First-principles data

1. amorphous Ta₂O₅, Sc replacing Ta, mean over sites: HSE06 (remark: this method failed its lab check; a learned potential made the glass) transition level above valence band (0/-1) 2.20 eV, transition level below conduction band (0/-1) 2.69 eV, transition level above valence band (-1/-2) 1.34 eV, transition level below conduction band (-1/-2) 3.54 eV, transition level above valence band (0/-2) 1.77 eV, transition level below conduction band (0/-2) 3.12 eV
2. amorphous Al₂O₃, As replacing Al, mean over sites: HSE06 (remark: this method failed its lab check; a learned potential made the glass) transition level above valence band (+2/+1) 2.53 eV, transition level below conduction band (+2/+1) 2.93 eV, transition level above valence band (+1/0) 1.82 eV, transition level below conduction band (+1/0) 3.65 eV, transition level above valence band (0/-1) 4.62 eV, transition level below conduction band (0/-1) 0.85 eV